Computed values

CsAuS(100) in Cmcm, film thickness 10.4 Å by HSE -> calculated band gap 2.67 eV